Simulation summary

Task: estimate the r²SCAN+rVV10 result for rhombohedral ScSb₃Te₆ (R3̄m).
Answer: average linear coefficient of thermal expansion (CTE) at 1000 K 14.2 ppm/°C

Q: What does r2SCAN give for famatinite-type Cu₃AsSe₄?
A: The average linear coefficient of thermal expansion (CTE) at 1000 K is 13.0 ppm/°C and the average linear coefficient of thermal expansion (CTE) at 1300 K is 13.4 ppm/°C.

Q: What does r2SCAN give for alpha-YC₂?
A: The average linear coefficient of thermal expansion (CTE) at 1000 K is 11.9 ppm/°C.

Q: What does r2SCAN give for hexagonal Co₃N?
A: The average linear coefficient of thermal expansion (CTE) at 100 K is 5.0 ppm/°C, the average linear coefficient of thermal expansion (CTE) at 200 K is 8.3 ppm/°C, the average linear coefficient of thermal expansion (CTE) at 300 K is 9.6 ppm/°C, the average linear coefficient of thermal expansion (CTE) at 400 K is 10.2 ppm/°C, the average linear coefficient of thermal expansion (CTE) at 500 K is 10.4 ppm/°C and the average linear coefficient of thermal expansion (CTE) at 700 K is 10.6 ppm/°C.

Task: estimate the r2SCAN result for SnGe3 (P-4m2).
Answer: average linear coefficient of thermal expansion (CTE) at 1000 K 7.6 ppm/°C and average linear coefficient of thermal expansion (CTE) at 1300 K 7.7 ppm/°C

Q: What does r2SCAN give for ZrSi2-type HfGe₂?
A: The average linear coefficient of thermal expansion (CTE) at 100 K is 7.2 ppm/°C, the average linear coefficient of thermal expansion (CTE) at 200 K is 9.7 ppm/°C, the average linear coefficient of thermal expansion (CTE) at 300 K is 10.3 ppm/°C, the average linear coefficient of thermal expansion (CTE) at 400 K is 10.6 ppm/°C, the average linear coefficient of thermal expansion (CTE) at 500 K is 10.7 ppm/°C and the average linear coefficient of thermal expansion (CTE) at 700 K is 10.8 ppm/°C.

Task: estimate the r2SCAN result for cubic CoSe₂.
Answer: average linear coefficient of thermal expansion (CTE) at 1000 K 13.4 ppm/°C and average linear coefficient of thermal expansion (CTE) at 1300 K 13.3 ppm/°C

Task: estimate the r2SCAN result for t-Fe₃B (I4̄).
Answer: average linear coefficient of thermal expansion (CTE) at 1000 K 11.7 ppm/°C and average linear coefficient of thermal expansion (CTE) at 1300 K 11.8 ppm/°C

Q: What does r2SCAN give for monoclinic LaVO₄ (P2₁/c)?
A: The average linear coefficient of thermal expansion (CTE) at 1000 K is 9.5 ppm/°C and the average linear coefficient of thermal expansion (CTE) at 1300 K is 9.6 ppm/°C.

Q: What does r2SCAN give for cubic Ga₄As₃N (P4̄3m)?
A: The average linear coefficient of thermal expansion (CTE) at 100 K is 3.1 ppm/°C, the average linear coefficient of thermal expansion (CTE) at 200 K is 6.1 ppm/°C, the average linear coefficient of thermal expansion (CTE) at 300 K is 7.2 ppm/°C, the average linear coefficient of thermal expansion (CTE) at 400 K is 7.7 ppm/°C, the average linear coefficient of thermal expansion (CTE) at 500 K is 8.0 ppm/°C and the average linear coefficient of thermal expansion (CTE) at 700 K is 8.2 ppm/°C.

Task: estimate the r2SCAN result for cubic YSc₃O₆ (Ia3̄).
Answer: average linear coefficient of thermal expansion (CTE) at 100 K 1.9 ppm/°C, average linear coefficient of thermal expansion (CTE) at 200 K 5.4 ppm/°C, average linear coefficient of thermal expansion (CTE) at 300 K 7.1 ppm/°C, average linear coefficient of thermal expansion (CTE) at 400 K 7.9 ppm/°C, average linear coefficient of thermal expansion (CTE) at 500 K 8.3 ppm/°C and average linear coefficient of thermal expansion (CTE) at 700 K 8.7 ppm/°C

Experiment gives Fe3Si (Fm-3m) a linear thermal expansion coefficient of 11 10⁻⁶/K (BiF3 type (D03)).
Task: estimate the r2SCAN result for Fe3Si (Fm-3m).
Answer: average linear coefficient of thermal expansion (CTE) at 100 K 9.7 ppm/°C, average linear coefficient of thermal expansion (CTE) at 200 K 15.0 ppm/°C, average linear coefficient of thermal expansion (CTE) at 300 K 16.8 ppm/°C, average linear coefficient of thermal expansion (CTE) at 400 K 17.5 ppm/°C, average linear coefficient of thermal expansion (CTE) at 500 K 17.9 ppm/°C and average linear coefficient of thermal expansion (CTE) at 700 K 18.4 ppm/°C